Computed values

compound & symmetry & system & functional & remark & result \\
\hline
fluorinated monoclinic ZrO2(-111), with 18.0 F per nm² & - & reaction Zr(py)2* + 4 F* → Zr vacancy + ZrF4(py)2(g) (py = pyridine) at a top Zr atom (originally bonded to already come out onto the surface, 6.4 Å from its site, and has 6 F), in a rebuilt form of the surface, 1.33 nm² cell & ωB97M-V//r2SCAN+rVV10 & not checked against measurements; crowded by its periodic images; includes a rearrangement of the surface; the surface has many rebuilt forms, and lower ones may exist; the surface is metastable, as it has a lower form & energy required for desorption of the etch product 4.02 eV \\
polar o-phase of ZrO2 (Pca2_1) with Ge substituting 3.12% of the cations and 3.12% of the O sites left vacant without charge compensation & - & zero pressure, single Zr31GeO62 SQS realization, uniform (no nucleation or domain walls) switching via Pbcm with through-plane O displacement past the cations & r²SCAN & not checked against measurements & energy barrier to polarisation reversal, ΔEb 134.4 meV per formula unit; end-point energy difference of the switching path (final minus initial) at fixed dopant arrangement 24.9 meV per formula unit; Ps = ΔP/2 along the c axis 70.1 μC cm⁻² \\
extra In atom in low-density amorphous SiO2 & - & net charge +1, Fermi energy at midgap, cell average over ground-state sites & PBEsol on r2SCAN geometries & not checked against measurements; the glass is a bond-switching model & formation energy in the In-rich limit (bulk In reference) 0.66 eV; E_sol vs. isolated In atom -2.06 eV \\
ruthenium aluminide & Pm-3m, no. 221 & chlorine in an interstitial position (Cl_i) & LAK + defect scattering theory & not checked against measurements & Δρ0/c in the dilute limit 5.37 μΩ cm per at.% \\
N(CH3)2 adsorbate on IrSi(011) with Si termination, indexed with axes b < a < c & - & - & r2SCAN+rVV10//rev-vdW-DF2 & the same calculation in rev-vdW-DF2 missed its lab check & ΔE_form with CH4, NH3 and H2 gases as the energy reference 0.83 eV \\
fluorinated β-Ga2O3(010), with 2.9 terminal F and 8.7 bridging F per nm² & - & etch step HBr(g) → Br (on 1 Ga) + H (on 1 O) (HBr splitting its H-Br bond, starting over Ga and O), 1.37 nm² slab model & transition-state theory on HSE06-D3(BJ)//r2SCAN+rVV10 & not checked against measurements; the surface is metastable, as it has a lower form & log₁₀ of the barrier-crossing rate (s⁻¹ per free site) from the gas phase at 250 °C and 1 Torr 3.8; log₁₀ of the barrier-crossing rate (s⁻¹ per free site) from the gas phase at 600 °C and 1 Torr 3.3; log10(k/s⁻¹) for barrier crossing from the adsorbed state at 25 °C 4.6; log10(k/s⁻¹) for barrier crossing from the adsorbed state at 250 °C 8.0; log10(k/s⁻¹) for barrier crossing from the adsorbed state at 600 °C 9.9 \\
diamond (carbon) & - & substitutional germanium (Ge_C) & r²SCAN & - & QTAIM charge of the Ge atom with the defect in the 0 charge state 1.69 e \\
free pair of neutral cobalt and iridium atoms & - & putative electronic ground state & scalar-relativistic r2SCAN & - & energy separation of the two lowest-lying electronic configurations found at an internuclear distance of 0.4 Å 0.74 eV; energy separation of the two lowest-lying electronic configurations found at an internuclear distance of 0.45 Å 0.28 eV; energy separation of the two lowest-lying electronic configurations found at an internuclear distance of 0.5 Å 0.18 eV; energy separation of the two lowest-lying electronic configurations found at an internuclear distance of 0.6 Å 0.21 eV; energy separation of the two lowest-lying electronic configurations found at an internuclear distance of 0.8 Å 0.91 eV; energy separation of the two lowest-lying electronic configurations found at an internuclear distance of 0.9 Å 0.71 eV \\
CsCl-type LuZn & - & DFT-r2SCAN optimised crystal structure & r²SCAN & - & G/A (ballistic) across (001) 0.632 ×10¹⁵ S/m²; G/A (ballistic) across (110) 0.708 ×10¹⁵ S/m²; G/A (ballistic) across (111) 0.716 ×10¹⁵ S/m² \\
cyclo[CCCH2CHCCCHCH2]* on Ir(211) & - & - & rev-vdW-DF2 & - & net atoms-in-molecules (AIM) charge of the adsorbate -0.72 e; work function change upon adsorption at one adsorbate per 1.09 nm² -0.70 eV; harmonic ν_max of the adsorbate 2983 1/cm \\
InGaZnO4 in a low-density amorphous state at 5.53 g/cm³ & - & O atom (bonded to 1 Ga and 3 Zn; 3.43 Å from the defect) at an O vacancy holding two H (charge +2; as one H on metal and a hydroxyl; the missing O was bonded to 1 In, 1 Ga and 1 Zn; nearest metals Zn at 1.9 Å, In at 2.1 Å, Ga at 2.7 Å, Zn at 3.4 Å and Zn at 3.4 Å) & HSE06 on r2SCAN geometries & such values missed their lab check; a learned potential made the glass & NQCC C_Q for ¹⁷O 2.16 MHz \\
In2O3 (amorphous) & - & O atom (bonded to 4 In at 2.06 to 2.45 Å) (the higher in coupling of 2 such), sample 2, generated by quenching, no defect introduced & r²SCAN & such values missed their lab check; a learned potential made the glass & NQCC C_Q for ¹⁷O 2.95 MHz; EFG asymmetry parameter η 0.64 \\
m-hafnium oxide & - & carbon–indium complex (C_O–In_Hf), net charge +3, oxygen site of coordination number 3, defect symmetry C1 & HSE06 at r2SCAN's lattice & the structure may be metastable in r2SCAN & interatomic distance d_C–O from the defect C, averaged over 3 adjacent O atoms 1.412 angstrom \\
tetragonal perovskite barium titanate & - & carbon at the titanium position (C_Ti), chemical potentials referenced to the elemental phases & rev-vdW-DF2 with HSE06 band edges & the perfect host is probably unstable at 0 K; not checked against measurements & E_form (EF at midgap) 6.67 eV; lowest-formation-energy charge state at midgap 0.00 e \\
aqueous cleavage of the B-O bond of [B(OH)F2-OSiH3]⁻ (a cluster model of borosilicate glass) by HF with H3O⁺ & - & 3 further explicit waters, etchant at 1 mol/L, its parts already together, dissociative path & PBE0-D3(BJ)/SMD//B3LYP-D4 & this method missed its lab check; the change with temperature is unreliable & base-10 logarithm of the per-bond Eyring rate in s⁻¹ at 80 °C and a pre-associated etchant concentration of 1 mol L⁻¹ 5.5 \\
gas-phase dissociation Ir(C5Me5)(cod) → Ir(C5Me5) + cod & - & cod: 1,5-cyclooctadiene & B2GP-PLYP-D3(BJ)//ωB97X-D3(BJ) & not checked against measurements; a ground state's spin is unsure & bond dissociation energy at 0 K 5.61 eV \\
α-AlF3, (11-20) surface & - & reaction Al(acac)* + 2 F* → Al vacancy + AlF2(acac)(g) at a top Al atom (originally bonded to 5 F), A = 1.39 nm² per surface cell & rev-vdW-DF2//r2SCAN+rVV10 & not checked against measurements & energy required for desorption of the etch product 3.79 eV \\
TMS-functionalized α-cristobalite SiO2(101) with 2.4 O-TMS and 2.4 OH per nm² & - & C atom (in a molecule with no bond to the surface; bonded to 2 H, O and C) of intact adsorbed EtOH, adsorbed at a surface density of 0.61 × 10¹⁴ per cm² & r2SCAN ΔSCF on r2SCAN+rVV10 geometries & not checked against measurements; one of several forms of this termination & core-level C 1s binding-energy shift (relative to C bonded to 2 H, O and C in gaseous EtOH) -1.10 eV; initial-state part of the C 1s shift (relative to C bonded to 2 H, O and C in gaseous EtOH) 0.00 eV; final-state (screening) part of the C 1s shift (relative to C bonded to 2 H, O and C in gaseous EtOH) -1.10 eV \\
decomposition of adsorbed Al(acac)I into adsorbed AlI and adsorbed acetylacetonate on RhAl(110) with Al/Rh termination & - & acac: acetylacetonate & harmonic transition-state theory on optB88-vdW//rev-vdW-DF2 & the same calculation in rev-vdW-DF2 missed its lab check on barriers & base-10 logarithm of the per-site reverse rate constant in s⁻¹ at 300 °C and unit coverages 10.9 \\
aqueous conversion of [Nb(O2)3(H2O)]⁻ (roughly capped octahedral, singlet, ligand bound by 6 O) to [Nb(O2)3(H2O)2]⁻ (dodecahedral, singlet, ligand bound by 6 O) & - & balanced by liquid water; ligand, in any protonation state: peroxide & ωB97M-V/SMD//B3LYP-D4 with no outer waters & not checked against measurements & standard Gibbs free energy change at 25 °C 6.5 kJ/mol \\
non-crystalline Ga-Zn oxide of metal composition Ga:Zn = 1:1 & - & Ga atom (with a share of the trapped electrons; neighbours O at 1.83, 1.85 and 1.92 Å; nearest metal Zn at 2.51 Å; 1.6 Å from the defect) at an O vacancy holding one H (charge -1; as H on metal; the missing O was bonded to 2 Ga and 2 Zn; nearest metals Ga at 1.5 Å, Ga at 1.6 Å, Zn at 1.9 Å, Zn at 2.4 Å and Zn at 2.9 Å) & r2SCAN ΔSCF & not checked against measurements; a learned potential made the glass; metals trap two of the electrons, and in HSE06 such forms are almost never as stable as charge +1; without the cell's charged background, about 0.2 eV higher per unit of positive charge & Ga 2p chemical shift in binding energy, referenced to the average of all Ga sites in the defect-free film -0.37 eV \\
rutile niobium dioxide & - & DFT-r2SCAN optimised crystal structure & r2SCAN with spin–orbit coupling & the lattice has imaginary phonons at 295 K in one or more functionals & G/A (ballistic) across (001) 0.926 ×10¹⁵ S/m²; G/A (ballistic) across (100) 0.440 ×10¹⁵ S/m²; G/A (ballistic) across (110) 0.423 ×10¹⁵ S/m²; G/A (ballistic) across (101) 0.857 ×10¹⁵ S/m²; G/A (ballistic) across (111) 0.807 ×10¹⁵ S/m² \\
gallium nitride & - & oxygen in an interstitial position (O_i), charge -1, spin 1/2, about Cs symmetry, nucleus: Ga with 1 O at 1.80 Å and 3 N at 1.93 to 1.94 Å, 3.13 Å from the atom with the most spin & DD-PBE0 on HSE06 geometries & this charge is never the stable one; the isotropic part lacks core polarization & isotropic hyperfine parameter a(⁶⁹Ga) -32.5 MHz; anisotropic part (A∥ − a_iso)/2 of the ⁶⁹Ga hyperfine interaction -1.39 MHz \\
the gas-phase protolysis Ru(CH3)Cp(CO)2 + N2H4 → Ru(NH2NH)Cp(CO)2 + CH4 & - & - & transition-state theory with Eckart tunneling on ωB97M-V//ωB97X-D3(BJ) & this method missed its lab check on rates & log10 of the fraction of collisions leading to reaction at 100 °C (high-pressure limit) -30.3; log10 of the fraction of collisions leading to reaction at 200 °C (high-pressure limit) -25.3; log10 of the fraction of collisions leading to reaction at 300 °C (high-pressure limit) -21.9; log10 of the fraction of collisions leading to reaction at 400 °C (high-pressure limit) -19.4 \\
gaseous WO2(OMe)2 & - & name: dimethoxodioxotungsten & PBE0-D3(BJ)//ωB97X-D3(BJ) & not checked against measurements & vertical ionization energy 10.45 eV; IE_ad 9.91 eV; EA_adiab 0.80 eV; first VDE of the corresponding monoanion 2.13 eV \\
gas-phase dissociation TiF4(SMe2) → TiF4 + Me2S & - & - & PBE0-D3(BJ)//ωB97X-D3(BJ) & not checked against measurements & bond dissociation energy at 0 K 0.54 eV \\
(0001) surface of rhenium carrying 5.7 Cl per nm² on the terrace & - & etch step *ReCl3 + *Cl → ReCl4(g) (the Re is an adatom, and takes Cl from the terrace), A = 1.05 nm² per surface cell & transition-state theory on rev-vdW-DF2//r2SCAN+rVV10 & not checked against measurements; the products lie above the transition state & log10 of the first-order rate constant k (s⁻¹) for crossing the barrier at 25 °C 9.5; log10 of the first-order rate constant k (s⁻¹) for crossing the barrier at 250 °C 10.9; log10 of the first-order rate constant k (s⁻¹) for crossing the barrier at 600 °C 11.6 \\
w-Al0.75Sc0.25N with 8.33% P on the anion sublattice & - & zero pressure, single Al36Sc12P4N44 SQS realization, uniform (no nucleation or domain walls) switching through the layered hexagonal structure & HSE06 on r2SCAN+rVV10 geometries & not checked against measurements & energy barrier to polarisation reversal, ΔEb 216.3 meV per formula unit \\
rutile tin dioxide & P42/mnm, no. 136 & sodium at the tin position (Na_Sn) & HSE & this charge state isn't settled & nearest-neighbour Na–O distance, charge state -2 2.17 angstrom; Δr(Na) from the lattice site, q = -2 0.07 angstrom; nearest-neighbour Na–O distance, charge state -3 2.18 angstrom; Δr(Na) from the lattice site, q = -3 0.00 angstrom \\
diamond cubic Si & Fd-3m & C on Si's site next to N on Si's site, charge 0, spin 1/2, about C3v symmetry, nucleus: Si with 4 Si at 2.35 to 2.38 Å, 3.38 Å from the atom with the most spin, mean of 3 alike & HSE & sensitive to the k-mesh & integrated spin magnetization in the atom's Voronoi volume 0.049 electrons; PAW-sphere s spin population of the atom 0.004 electrons; p-orbital spin population in the atom's PAW sphere 0.021 electrons; d-orbital spin population in the atom's PAW sphere 0.001 electrons \\
wurtzite beryllium oxide & - & vacancy–hydrogen complex (V_Be–H_i), charge -1, atom: O with 1 H at 1.00 Å and 3 Be at 1.68 Å, 1.0 Å from the defect & HSE06 ΔSCF on r2SCAN geometries & such values missed their lab check & O 1s XPS chemical shift relative to the defect-free host 0.89 eV \\
gas-phase reaction Ru(C2H5)Cp(CO)2 + cyclo[OSiH2OSiH2] → Ru(OSiH2OSiH2CH2CH3)Cp(CO)2 & - & second reactant: a molecular model of a siloxane ring of two Si; surface modeled: silica & PW6B95-D3(BJ)//ωB97X-D3(BJ) & not checked against measurements & molar reaction enthalpy ΔrH at T = 298 K -32.8 kJ/mol \\